First-principles data

gas-phase dissociation MnCp(CO)2(N2) → MnCp(CO)2 + N2 | r²SCAN-D4//ωB97X-D3(BJ) (remark: not checked against measurements; the double hybrid and the other functionals disagree; a ground state's spin is unsure) | bond dissociation energy (BDE) at 0 K: 1.27 eV
gas-phase dissociation Ru(NH2)(hfac)(CO)2 → Ru(NH2)(CO)2 + hfac, hfac: hexafluoroacetylacetonato | B2GP-PLYP-D3(BJ)//ωB97X-D3(BJ) (remark: not checked against measurements) | bond dissociation energy (BDE) at 0 K: 3.85 eV
the gas-phase dissociation B(CH2tBu)Cl2 → B(CH2tBu)Cl + Cl | CCSD(T)//ωB97X-D3(BJ) (remark: not checked against measurements) | bond dissociation energy (BDE) at 0 K: 5.11 eV
gas-phase dissociation SeH(NHtBu) → SeH + NHtBu | ωB97M-V//ωB97X-D3(BJ) (remark: not checked against measurements) | bond dissociation energy (BDE) at 0 K: 2.21 eV
vapor-phase Fe(C4H6)(CO) splitting into neutral Fe(C4H6) and CO fragments, ligand: butadiene | CCSD(T)//ωB97X-D3(BJ) (remark: not checked against measurements; some of this molecule's thresholds have a large triples correction) | bond dissociation energy (BDE) at 0 K: 1.78 eV
gas-phase dissociation PtCl2(tmeda) → PtCl(tmeda) + Cl, tmeda: tetramethylethylenediamine | ωB97M-V//ωB97X-D3(BJ) (remark: not checked against measurements) | bond dissociation energy (BDE) at 0 K: 4.04 eV
gas-phase dissociation Co(CO)(NO)(NMe3) → Co(CO)(NO) + NMe3 | PBE0-D3(BJ)//ωB97X-D3(BJ) (remark: not checked against measurements) | bond dissociation energy (BDE) at 0 K: 1.25 eV
the gas-phase dissociation NbF5(NHMe2) → NbF5 + HNMe2 | ωB97M-V//ωB97X-D3(BJ) (remark: not checked against measurements) | bond dissociation energy (BDE) at 0 K: 1.39 eV
the gas-phase dissociation Pt(MeCp)Me → PtMe + MeCp | CCSD(T)//ωB97X-D3(BJ) (remark: not checked against measurements; a ground state's spin is unsure) | bond dissociation energy (BDE) at 0 K: 2.66 eV
gas-phase dissociation CoCp(vtms) → CoCp + SiMe3(vinyl), vtms: vinyltrimethylsilane | r²SCAN-D4//ωB97X-D3(BJ) (remark: not checked against measurements) | bond dissociation energy (BDE) at 0 K: 2.35 eV
gas-phase dissociation Mg(EtCp)F → Mg(EtCp) + F | B2GP-PLYP-D3(BJ)//ωB97X-D3(BJ) (remark: not checked against measurements) | bond dissociation energy (BDE) at 0 K: 6.06 eV
the gas-phase dissociation CoCp(SMe2) → CoCp + Me2S | ωB97M-V//ωB97X-D3(BJ) (remark: not checked against measurements) | bond dissociation energy (BDE) at 0 K: 1.35 eV
gas-phase dissociation RuH(hfac)(CO)2 → RuH(CO)2 + hfac, hfac: hexafluoroacetylacetonato | ωB97M-V//ωB97X-D3(BJ) (remark: not checked against measurements) | bond dissociation energy (BDE) at 0 K: 4.68 eV
the gas-phase dissociation Rh(CO)(PMe3) → Rh(PMe3) + CO | CCSD(T)//ωB97X-D3(BJ) (remark: not checked against measurements) | bond dissociation energy (BDE) at 0 K: 1.78 eV
gas-phase dissociation Ta(CH2SiMe3)Cl4 → Ta(CH2SiMe3)Cl3 + Cl | r²SCAN-D4//ωB97X-D3(BJ) (remark: not checked against measurements) | bond dissociation energy (BDE) at 0 K: 4.04 eV
gas-phase dissociation V(OH)(OEt)3 → V(OH)(OEt)2 + OEt | r²SCAN-D4//ωB97X-D3(BJ) (remark: not checked against measurements; a structure keeps a stray imaginary mode) | bond dissociation energy (BDE) at 0 K: 3.66 eV
gas-phase dissociation GaMe3(OMe2) → GaMe3 + Me2O | CCSD(T)//ωB97X-D3(BJ) (remark: not checked against measurements) | bond dissociation energy (BDE) at 0 K: 0.59 eV
the gas-phase dissociation SbMe2(NiPr2) → SbMe(NiPr2) + CH3 | ωB97M-V//ωB97X-D3(BJ) (remark: not checked against measurements) | bond dissociation energy (BDE) at 0 K: 2.48 eV
gas-phase dissociation BH(tBu)2 → BH(tBu) + tBu | PBE0-D3(BJ)//ωB97X-D3(BJ) (remark: not checked against measurements) | bond dissociation energy (BDE) at 0 K: 3.76 eV
gas-phase dissociation Ni(OH)(hfac) → Ni(hfac) + OH, hfac: hexafluoroacetylacetonato | B2GP-PLYP-D3(BJ)//ωB97X-D3(BJ) (remark: not checked against measurements) | bond dissociation energy (BDE) at 0 K: 2.88 eV
gas-phase dissociation Ru(OMe)3 → Ru(OMe)2 + OCH3 | CCSD(T)//ωB97X-D3(BJ) (remark: not checked against measurements; a large triples correction) | bond dissociation energy (BDE) at 0 K: 2.90 eV
gas-phase dissociation B(CH2SiMe3)Cl2 → BCl2 + CH2SiMe3 | CCSD(T)//ωB97X-D3(BJ) (remark: not checked against measurements) | bond dissociation energy (BDE) at 0 K: 4.64 eV
gas-phase dissociation Fe(dmbd)(CO)3 → Fe(CO)3 + dmbd, dmbd: 2,3-dimethylbutadiene | r²SCAN-D4//ωB97X-D3(BJ) (remark: not checked against measurements; the double hybrid and the other functionals disagree) | bond dissociation energy (BDE) at 0 K: 2.78 eV
gas-phase dissociation AlMe2(Me-amd) → AlMe(Me-amd) + CH3, Me-amd: N,N'-dimethylacetamidinato | CCSD(T)//ωB97X-D3(BJ) (remark: not checked against measurements) | bond dissociation energy (BDE) at 0 K: 3.64 eV
gas-phase dissociation Se(NH2)(NEt2) → Se(NH2) + NEt2 | CCSD(T)//ωB97X-D3(BJ) (remark: not checked against measurements) | bond dissociation energy (BDE) at 0 K: 2.01 eV
the gas-phase dissociation Pt(MeCp)Me2(NH2) → Pt(MeCp)Me(NH2) + CH3 | B2GP-PLYP-D3(BJ)//ωB97X-D3(BJ) (remark: not checked against measurements) | bond dissociation energy (BDE) at 0 K: 1.94 eV
the gas-phase dissociation Y(iPr)Cl2 → YCl2 + iPr | B2GP-PLYP-D3(BJ)//ωB97X-D3(BJ) (remark: not checked against measurements) | bond dissociation energy (BDE) at 0 K: 2.54 eV
gas-phase dissociation YEt2(NH2) → YEt(NH2) + C2H5 | ωB97M-V//ωB97X-D3(BJ) (remark: not checked against measurements) | bond dissociation energy (BDE) at 0 K: 2.81 eV
gas-phase dissociation Ta(NtBu)(NH2) → Ta(NtBu) + NH2 | CCSD(T)//ωB97X-D3(BJ) (remark: not checked against measurements; spin-contaminated) | bond dissociation energy (BDE) at 0 K: 4.10 eV
gas-phase dissociation Co(NH2)(iPr-amd) → Co(iPr-amd) + NH2, iPr-amd: N,N'-diisopropylacetamidinato | B2GP-PLYP-D3(BJ)//ωB97X-D3(BJ) (remark: not checked against measurements; spin-contaminated; an electronic state is unsure) | bond dissociation energy (BDE) at 0 K: 4.02 eV
gas-phase dissociation GeCl3(NHMe) → GeCl3 + NHMe | CCSD(T)//ωB97X-D3(BJ) (remark: not checked against measurements) | bond dissociation energy (BDE) at 0 K: 3.46 eV
gas-phase dissociation YCl3(NCMe) → YCl3 + MeCN, NCMe: acetonitrile | CCSD(T)//ωB97X-D3(BJ) (remark: not checked against measurements) | bond dissociation energy (BDE) at 0 K: 1.37 eV